ωB97X-D3(BJ) run on gaseous Fe(chd)(CO)3, name: tricarbonyl(1,3-cyclohexadiene)iron finished: Hirshfeld atomic charge of Fe = 0.00 e, Hirshfeld charge on the 1,3-cyclohexadiene ligand = 0.00 e, lowest carbonyl ligand Hirshfeld charge q(CO) = -0.01 e, most positive carbonyl ligand charge (Hirshfeld) = 0.00 e